When untwisted (0°) bilayer GaSe under in-plane interlayer translation from AbbA BccB to AbbA CaaC (compressive normal stress of 4 GPa across the layers, letters run bottom to top, capital letters denote anions) is calculated with optB86b-vdW (remark: not checked against measurements; sensitive to the choice of valence shells), the energy of a shear domain wall (Frenkel-Kontorova model) is 1.210 eV/nm, the energy of a tensile domain wall (Frenkel-Kontorova model) is 1.947 eV/nm and the width of a tensile domain wall (Frenkel-Kontorova model) is 3.67 nm.